Simulation summary

rev-vdW-DF2 run on S_ad on CoSi₂(111) (Si termination), S coverage 2.0 atoms/nm², lowest-energy site finished: lowest of three vibrational eigenfrequencies with only the S atom free to move = 138 cm⁻¹, middle of the three vibrational frequencies of S (host atoms fixed) = 158 cm⁻¹, wavenumber ν̃ of the highest of three localised sulfur vibrations in a static lattice = 307 cm⁻¹
PBE0-D3(BJ)/SMD//B3LYP-D4 run on the aqueous reaction HF + Si(OH)(GeH3)(SiH3)2 → SiF(OH)(GeH3)(SiH3) + SiH4, undissociated molecules at 1 mol/L in pure water, no explicit solvent (remark: checked against only a few measurements; the continuum hydrates HF too weakly) finished: change in Gibbs energy on reaction at 25 °C = -110.3 kJ mol⁻¹